{"formula": "monoclinic HfO2", "case": "carbon in an interstitial position, net spin moment: 1 μB for charge +3, 0 μB for charge +2, metastable defect configuration for charge +2", "xc": "DD-r2SCAN", "remark": "one charge is never the lowest (negative U); such values missed their lab check", "classical (Franck-Condon) emission energy for radiative electron capture at charge +3 [eV]": 1.74, "vertical photoionization energy for electron emission from charge state +2 [eV]": 5.66}
{"formula": "cubic GaP", "case": "gallium-site gold, total magnetization (μB): 2 for q = 0, 1 for q = -1", "xc": "HISS", "remark": "the spin is unsure; such values missed their lab check", "classical (Franck-Condon) emission energy for radiative electron capture at charge 0 [eV]": 1.68, "vertical photoionization energy for electron emission from charge state -1 [eV]": 2.02, "vertical photoluminescence energy for hole capture at charge -1 [eV]": 0.52, "vertical photoionization energy for hole emission from charge state 0 [eV]": 0.86}